{"formula": "Sc4C2SbAs", "sg": "P-6m2, #187", "case": "(11-20)-plane biaxial strain: -1%", "xc": "DFT-PBEsol", "mean density of states in a window of roughly ±0.2 eV centred on E_F [states/eV per atom]": 0.287, "ΔE vs. the undeformed cell [meV per atom]": 2.202, "mean biaxial stress (tension positive) [GPa]": -2.037}
{"formula": "Sr4CaCd", "sg": "P4/mmm", "xc": "DFT-r2SCAN", "mean density of states in a window of roughly ±0.2 eV centred on E_F [states/eV per atom]": 1.168, "shear modulus (VRH average) [GPa]": 7.84, "polycrystalline Young's modulus (Hill) [GPa]": 20.17, "C11 [GPa]": 27.47, "C12 [GPa]": 7.45, "C13 [GPa]": 12.94}
{"formula": "Pd2Se", "sg": "P63/mmc, #194", "xc": "DFT-r2SCAN", "mean density of states in a window of roughly ±0.2 eV centred on E_F [states/eV per atom]": 0.549}
{"formula": "Ti6AlSn", "sg": "Pmm2", "xc": "DFT-r2SCAN", "mean density of states in a window of roughly ±0.2 eV centred on E_F [states/eV per atom]": 0.879}